compound; case; functional; remark; change in the vacuum level from the unmodified surface, with potentials aligned deep in the slab [eV]
a rearranged form of amorphous Al2O3 with F, after replacing 0.9 O per nm² by 2 F each; 1.11 nm² cell; rev-vdW-DF2//r2SCAN+rVV10; one patch of a glass that a learned potential made; -0.02
initially bare Si(100), with buckled dimers (p(2×2)), after adsorbing 1.7 HCl per nm²; 1.18 nm² cell; HSE06//r2SCAN+rVV10; r2SCAN+rVV10 missed its lab check on level shifts; 0.19
α-SiO2(0001) (quartz, bare siloxane termination + 3.5 adsorbed HBr per nm²); 1.44 nm² cell; HSE06//r2SCAN+rVV10; a rebuilt layer, which a real surface needn't reach; -0.62
hydroxylated monoclinic HfO2(001), with 7.6 bridging OH per nm², after replacing 3.8 OH per nm² by Br; 1.05 nm² cell; RPBE//r2SCAN+rVV10; -; 1.08
a rearranged form of bare β-Si3N4(0001), after replacing 0.7 N per nm² by 3 Cl each; 1.50 nm² cell; r2SCAN+rVV10; a rebuilt layer, which a real surface needn't reach; 0.17
AlN(10-10), with one OH on each top Al and one H on each top N, after adsorbing 4.3 HF per nm²; 0.93 nm² cell; rev-vdW-DF2//r2SCAN+rVV10; "a rebuilt layer, which a real surface needn't reach; the starting surface has a lower form"; -1.22
bromine-modified amorphous InGaZnO4 (bare starting surface, 3.4 substitutions/nm², each replacing one O with 2 Br); 1.16 nm² cell; HSE06//r2SCAN+rVV10; "a rebuilt layer, which a real surface needn't reach; one patch of a glass that a learned potential made"; 0.20
pristine rutile TiO2(110) after adsorption of 0.9 HF/nm²; 1.15 nm² cell; RPBE//r2SCAN+rVV10; sensitive to the slab's thickness; 0.02
rearranged bare (010) surface of β-Ga2O3 after chlorine replaces 7.3 oxygen atoms per square nanometer in a ratio of 2 Cl to one O; 1.37 nm² cell; r2SCAN+rVV10; a rebuilt layer, which a real surface needn't reach; 0.56
a rearranged form of hydroxylated hexagonal La2O3(0001), with OH, after replacing 2.5 OH per nm² by Br; 1.20 nm² cell; rev-vdW-DF2//r2SCAN+rVV10; a rebuilt layer, which a real surface needn't reach; 1.38
initially bare Ge(100), with buckled dimers (p(2×2)), after adsorbing 7.8 H per nm²; 1.28 nm² cell; HSE06//r2SCAN+rVV10; "a rebuilt layer, which a real surface needn't reach; r2SCAN+rVV10 missed its lab check on level shifts"; -0.15
(111) surface of cubic bixbyite In2O3, initially clean, following adsorption of 10.1 HCl nm⁻²; 1.78 nm² cell; RPBE//r2SCAN+rVV10; a rebuilt layer, which a real surface needn't reach; 2.09